DFT results

Q: What does PBEsol give for Cs4CrGeBr12 in R-3m (uniaxially strained by -3% along [0001])?
A: The unit-cell edge length a is 7.536 Å, the c-axis length is 35.57 Å, the theoretical density is 4.599 g/cc, the nearest-neighbor distance averaged over all atoms is 2.737 Å, the shortest Cr–neighbor distance in the first coordination shell is 2.453 Å and the longest Cr–neighbour distance in the first coordination sphere is 2.453 Å.

Q: What does LDA give for cubic quadruple perovskite SrMn7O12 (under biaxial strain of -3% in the (001) plane)?
A: The N(E) within ~0.4 eV of EF is 0.473 states/eV per atom, the spin polarisation in the vicinity of the Fermi level is -22.97 % and the maximum spin magnetic moment on a single atom is 3.768 Bohr magnetons.

Task: estimate the PBEsol+D3 result for RbBeSb in P63/mmc.
Answer: B0 32 GPa

Q: What does HSE06 give for Pb3SnSeTe2S in Pmm2 (Pmm2 atomic arrangement with 62% mixed pairs)?
A: The unit-cell edge length a is 4.401 Å, the lattice parameter b is 6.276 Å, the c-axis length is 9.244 Å, the theoretical density is 7.198 g/cc and the nearest-neighbor distance averaged over all atoms is 2.987 Å.

Task: estimate the WC result for NbMo2S4 in C2/m.
Answer: N(E) within ~0.2 eV of EF 0.438 states/eV per atom

Task: estimate the r²SCAN+rVV10 result for CuPtNi2Al2 in Amm2 (-1.6% uniaxial strain along [001]).
Answer: N(E) within ~0.2 eV of EF 0.401 states/eV per atom, energy relative to the unstrained structure 1.295 meV per atom and tension-positive uniaxial stress -2.132 GPa

Task: estimate the PBEsol result for HfZrSnSe6 in P3m1.
Answer: E_form -0.76 eV per atom

Task: estimate the SCAN result for CoAuAgIn in I-4m2 (external pressure of 6 GPa).
Answer: N(E) within ~0.4 eV of EF 0.333 states/eV per atom and maximum spin magnetic moment on a single atom 1.883 Bohr magnetons

Q: What does TM give for In5AsSb4 in R-3m (external pressure of 2 GPa)?
A: The N(E) within ~0.2 eV of EF is 0.607 states/eV per atom.

Task: estimate the PBEsol result for LiMgPtAs in F-43m.
Answer: Voigt-Reuss-Hill Poisson ratio ν_VRH 0.372

Task: estimate the r2SCAN result for Ca2Ir4ZnSi3 in P-4m2.
Answer: E_form -0.88 eV per atom

Q: What does LDA give for Cr3GaTiSe8 in R3m (ferromagnetic alignment)?
A: The magnetic moment is 0.68 μ_B/atom.

Q: What does PBEsol give for silver indium selenide in P42/m (uniaxially strained by -1% along [100])?
A: The theoretical Eg (direct) is 2.433 eV.
As measured, unstrained AgInSe2 (chalcopyrite, I-42d) has a band gap of 1.24 eV (direct).

Q: What does r2SCAN give for YTiNi in Pnma?
A: The volume is 19.0 Å³/atom.

Q: What does SevenNet-l3i5 (machine-learned potential) give for Zn4SSeTe2 in P-4m2 (remark: without LO-TO splitting)?
A: The maximum zone-center phonon frequency (no LO-TO splitting) is 255 cm^-1.

Task: estimate the r2SCAN result for Nb5WCo4 in P4/mmm (uniaxially strained by +1.5% along [001]).
Answer: N(E) within ~0.2 eV of EF 1.113 states/eV per atom, energy relative to the unstrained structure 2.771 meV per atom and tension-positive uniaxial stress 3.633 GPa